zinc monoxide in P6_3mc, no. 186, B4 phase, fixed isotropic pressure 4 GPa, tensile axis [2-1-10], all other stresses relaxed, hydrostatic state as the reference for stress and strain; RPBE; true tensile stress at 1% strain 1.11 GPa; true tensile stress at 2.5% strain 2.73 GPa; true tensile stress at 5% strain 5.30 GPa; true tensile stress at 7.5% strain 7.75 GPa; true tensile stress at 10% strain 10.1 GPa; true tensile stress at 12.5% strain 12.2 GPa
β-Si3N4(0001) with 6.0 NH2 and 6.0 NH per nm², reaction N-H* + InCl3 → N-InCl2* + HCl (first ligand exchange), 1.50 nm² cell; transition-state theory on HSE06-D3(BJ)//r²SCAN+rVV10 with a ωB97M-V cluster correction (remark: r2SCAN+rVV10 missed its lab check on barriers; the products lie above the transition state); log10 k for the surface reaction of the adsorbed reactant (k in s⁻¹, 100 °C) 0.6; log10 k for the surface reaction of the adsorbed reactant (k in s⁻¹, 200 °C) 3.0; log10 k for the surface reaction of the adsorbed reactant (k in s⁻¹, 300 °C) 4.6; log10 k for the surface reaction of the adsorbed reactant (k in s⁻¹, 400 °C) 5.7